According to HSE06 hybrid DFT, a (001)-oriented F8LaSr2 surface in Immm (12.1 Å thin film) has a calculated band gap of 0.00 eV.
At the HSE06 hybrid DFT level, a (110)-oriented NbPd3Zr4 surface in P4/mmm (7.2 Å thin film) shows a calculated band gap of 0.00 eV.
At the r2SCAN meta-GGA level, AgBO2 in I-42d shows a calculated band gap of 1.73 eV.
At the HSE12s level, a (001)-oriented LaMg2Y2 surface in Cmcm (11.0 Å thin film) shows a calculated band gap of 0.00 eV.
At the HSE06 hybrid DFT level, the (10-11) surface of Pd2Ni2Zn3 in R-3m (3.5 Å film) shows a calculated band gap of 0.00 eV.
At the HSE06 hybrid DFT level, a (100)-oriented CaGaRh2Si surface in I4mm (4.1 Å thin film) shows a calculated band gap of 0.00 eV.
At the HSE12s level, the (100) surface of Mo6Ag in Fmmm (7.8 Å film) shows a calculated band gap of 0.00 eV.
At the r2SCAN meta-GGA level, ScZn2 in P6/mmm shows a calculated band gap of 0.00 eV.
At the TASK level, CsRb3Tl2Cl10 in Pmm2 shows a calculated band gap of 3.15 eV.
At the HSE06 hybrid DFT level, Mo3NbTi2 in Amm2 shows a calculated band gap of 0.00 eV.
At the GGA-PBEsol level, a thin (110)-oriented layer of ordered Mg0.8Zn0.2Ag (about 9 Å thick, with aluminum in place of the outermost magnesium) shows a calculated band gap of 0.00 eV.
According to r2SCAN meta-GGA, a thin (001)-oriented layer of AgRbS3 (~10 Å thick, indexed on the ordered crystal's axes) has a calculated band gap of 1.64 eV.